DFT results

Q: What does HSE06 on r2SCAN geometries give for an O atom (bonded to 2 In and 1 Ga; 3.59 Å from the defect) at interstitial H (charge +1; as a hydroxyl; nearest metals In at 2.5 Å, Zn at 2.5 Å, Zn at 2.5 Å, Ga at 2.7 Å and Ga at 3.0 Å) in amorphous InGaZnO_x (In/Ga/Zn molar ratio 3/1/2) (remark: such values missed their lab check; a learned potential made the glass)?
A: The ¹⁷O QCC (C_Q) is 6.13 MHz.

Q: What does r2SCAN with half a core hole give for an O atom (neighbours Ga at 1.93 Å (which has 5 O), Zn at 1.94 Å (4 O), Zn at 2.13 Å (5 O), In at 2.16 Å (6 O)) in amorphous InGaZnO4 (defect-free, quenched sample 6, 1 eV broadening, energy scale calibrated to ZnO's measured peak) (remark: not checked against measurements; a learned potential made the glass)?
A: The cross section at the 1st of 4 maxima in the O K-edge NEXAFS spectrum is 1.20 Mb, the oxygen K-edge photoabsorption cross section at peak 2 of 4 is 0.98 Mb, the O K-edge absorption cross section at the 3rd of 4 peaks is 0.78 Mb and the O K-edge absorption cross section at the 4th of 4 peaks is 0.73 Mb.

Task: estimate the r2SCAN ΔSCF on HSE06 geometries result for an O atom (bonded to 2 Si at 1.61 to 1.62 Å with an angle of 131°; 3.4 Å from the defect's centre; 1.4 Å into the amorphous SiO2 from the interface) at a Si dangling bond (backed by three Si, a model of the Pb1 centre) (charge 0; spin moment 1 μB; 0.7 Å into the Si from the interface) in a stack of SiO2 film on the Si(001) substrate (remark: atoms' shifts narrowly missed their lab check; one small model of the interface; the mean of any spin-split line).
Answer: O 1s binding energy shift with respect to the same atom without the defect -0.03 eV

Q: What does r2SCAN on r2SCAN+rVV10 geometries give for a surface Ru atom (bonded to 9 Ru, and to Cl of the adsorbate; 1.2 Å below the adsorbate-free surface's top heavy atom) beside reacted Cl2 (split into 2 × Cl (on Ru)) on 0.25 ML O(hcp)/Ru(0001)-(2×2) (adsorbed at a surface density of 0.99 × 10¹⁴ per cm²) (remark: other products may be lower)?
A: The Bader effective charge of ruthenium in the ground state is 0.11 e and the Q_Bader of Ru (final state, incl. core-hole charge) is -0.18 e.